Crystal & Symmetry & Functional & Remark & Alloy formation enthalpy from the Fd-3m parent compounds NbCo$_2$ and NbIr$_2$ [meV atom⁻¹] \\
\hline
Nb$_4$Co$_3$Ir$_5$ & P2/m & HSE & doubtful: the cell and its end members may not have kept one structure & -341.8 \\